First-principles data

crystal; symmetry; case; theory; remark; Voronoi spin population of the atom [electrons]
diamond cubic elemental silicon; -; Moᵢ, charge +1, spin 1/2, about C3v symmetry, nucleus: Si with 4 Si at 2.35 to 2.36 Å, 4.52 Å from the atom with the most spin, mean of 3 alike; DD-PBE0 on HSE06 geometries; sensitive to the k-mesh; 0.002
4H-SiC; P63mc; Ti on Si's site next to a vacancy of C, 4H polytype, charge +1, spin 1/2, on the hexagonal site of C and the quasi-cubic site of Si, about Cs symmetry, nucleus: Si with 3 C at 1.85 to 1.88 Å, 3.0 Å from the atom with the most spin, mean of 2 alike; r²SCAN on HSE06 geometries; -; 0.065